First-principles data

[HSE06 ΔSCF on r²SCAN+rVV10 geometries] bare a-InGaZnO₄ surface, surface Zn atom (bonded to 3 O, and to F of the adsorbate; 1.6 Å below the adsorbate-free surface's top heavy atom) beside intact adsorbed WF6, areal coverage of 0.86 per square nanometer (remark: its lab check passed, but had no case like this; one small patch, and a learned potential made the glass; partly dissociated, with a bond stretched by over 18%; its calibration, in a metal, may not carry over; a bond of the surface opens): Zn 2p3/2 XPS peak position on a binding-energy scale zeroed at the adsorbate-free surface's vacuum level and calibrated with one measured line = 1027.80 eV